With DFT (r2SCAN), we obtain for neutral interstitial Se (Se_{i}) in monoclinic Sn2Zr2S7Se (Cm) (supercell size: 24 atoms, reference: pure elements) an energy of formation of 0.85 eV.
With MACE-MPA-0 (machine-learned potential), we obtain for a neutral vacancy on the Ir sublattice (VIr) (site 2 of 2) in monoclinic NiPtIr2Si4 (Pm) (supercell size: 32 atoms, reference: pure elements) an energy of formation of 2.09 eV.
Calculations on a neutral Li interstitial in InGaPSb (Pmm2) (32-atom cell, from the pure elements) with PBEsol+D3(BJ) (remark: doubtful: it includes the strain energy of another functional's geometry) yield an energy of formation of -0.54 eV.
With DFT (PBE), we obtain for a neutral vacancy on the O sublattice (VO) (site 1 of 2) in orthorhombic SiO2 (Pna2_1) (24-atom supercell, O-rich conditions) an energy of formation of 5.02 eV.
Calculations on a neutral vacancy on the Sb sublattice (VSb) in half-Heusler NiScSb (supercell size: 48 atoms, reference: pure elements) with MACE-MPA-0 (machine-learned potential) yield an energy of formation of 4.52 eV.
Calculations on neutral antisite Se on the Bi sublattice (SeBi) in cubic BiNa3Se4 (I-43m) (supercell size: 32 atoms, reference: pure elements) with rSCAN (remark: doubtful: it includes the strain energy of another functional's geometry) yield an energy of formation of 1.29 eV.
With rev-vdW-DF2, we obtain for a neutral Mo vacancy (site 1 of 2) in NbWMo2S8 (Pmm2) (24-atom cell, from the pure elements) (remark: doubtful: the cell, or its vacuum, may be too small for this result) an energy of formation of 5.13 eV.
With PET-OMat-S (machine-learned potential), we obtain for neutral H in an interstitial position (H_{i}) in monoclinic ordered InP0.2As0.8 (Cm) (supercell size: 30 atoms, reference: pure elements) an energy of formation of 0.69 eV.
With PBE+D3(BJ), we obtain for neutral antisite S on the Mo sublattice (SMo) in hexagonal MoZrS4 (P-6m2) (supercell size: 24 atoms, reference: pure elements) an energy of formation of 4.72 eV.
With PET-MAD-S 1.6 (machine-learned potential), we obtain for a neutral vacancy on the Te sublattice (VTe) (next to 3 Hg and 1 Mg) in trigonal Hg3Cd2MgTe6 (P3m1) (supercell size: 36 atoms, reference: pure elements) an energy of formation of 1.66 eV.
Calculations on a neutral vacancy on the Ge sublattice (VGe) (next to 1 Ge and 3 Si) in trigonal ordered Si0.5Ge0.5 (P3m1) (32-atom supercell, Ge-rich conditions) with DFT (PBEsol) yield an energy of formation of 2.87 eV.
With SevenNet-0 (machine-learned potential), we obtain for a neutral vacancy on the O sublattice (VO) (next to 1 Ge) in tetragonal Zr2GeSiO8 (I-4) (supercell size: 24 atoms, reference: pure elements) an energy of formation of 3.74 eV.
With MACE-MPA-0 (machine-learned potential), we obtain for neutral antisite Ge on the Si sublattice (GeSi) (site 4 of 4) in triclinic GeSi2 (P-1) (24-atom supercell, Ge-rich conditions) an energy of formation of 0.06 eV.
With DFT (PBEsol), we obtain for a neutral vacancy on the Cr sublattice (VCr) in monoclinic HCrO2 (Pm) (supercell size: 32 atoms, reference: pure elements) an energy of formation of 3.91 eV.
Calculations on neutral antisite Ni on the Al sublattice (NiAl) in hexagonal AlNiY (P-62m) (supercell size: 27 atoms, reference: pure elements) with MACE-MPA-0 (machine-learned potential) yield an energy of formation of 0.89 eV.
Calculations on neutral antisite Ru on the La sublattice (RuLa) in tetragonal Ru2LaP2 (I4/mmm) (supercell size: 25 atoms, reference: pure elements) with DFT (PBE) yield an energy of formation of 3.71 eV.
With DFT (PBEsol), we obtain for a neutral vacancy on the Li sublattice (VLi) in trigonal ZrHfYLi (P3m1) (supercell size: 36 atoms, reference: pure elements) an energy of formation of 1.09 eV.
With r2SCAN+D3(BJ)-ATM, we obtain for a neutral H interstitial in wurtzite AlN (P63mc) (36-atom cell, Al-rich) an energy of formation of 2.97 eV.
With SevenNet-0+D3(BJ) (machine-learned potential), we obtain for neutral F in an interstitial position (F_{i}) in monoclinic Y3Sc4N7 (C2/m) (supercell size: 42 atoms, reference: pure elements) an energy of formation of -1.28 eV.
With DFT (PBE), we obtain for a neutral vacancy on the B sublattice (VB) (site 1 of 2) in rhombohedral MoB2 (24-atom supercell, Mo-rich conditions) an energy of formation of 2.03 eV.
With PBE+D3(BJ), we obtain for neutral antisite B on the As sublattice (BAs) (site 1 of 4) in orthorhombic Ga5BAs6 (Pmm2) (supercell size: 24 atoms, reference: pure elements) (remark: doubtful: it includes the strain energy of another functional's geometry) an energy of formation of 2.32 eV.
Calculations on a neutral vacancy on the Sb sublattice (VSb) (site 2 of 6) in monoclinic Al2GaIn3Sb6 (Cm) (supercell size: 36 atoms, reference: pure elements) with PET-MAD-S 1.6 (machine-learned potential) yield an energy of formation of 2.96 eV.
Calculations on a neutral vacancy on the Se sublattice (VSe) (site 2 of 6) in monoclinic ZnCd4MgSe6 (Pm) (supercell size: 24 atoms, reference: pure elements) with DFT (LDA) yield an energy of formation of 2.70 eV.
Calculations on a neutral Mo vacancy in a sheet of MoW2S6 (36-atom cell, from the pure elements) with DFT (PBEsol) yield an energy of formation of 7.27 eV.